According to GGA-PBEsol, Re diffusion along the Rh(111)/Al-terminated α-Al2O3(0001) coincidence interface (coincidence-site match of 3:1 surface cells, θ = 30°, Al2O3 strain -2.2%, -2.2%) (remark: the same calculation in r2SCAN missed its lab check; an idealized interface; the cell's two interfaces act on each other across the thin layer) has an energy of the substitutional Re above the most stable state of Re there of 0.00 eV and an energy of the pair of substitutional Re and a vacancy on Rh sites above the most stable state of Re there of 0.76 eV.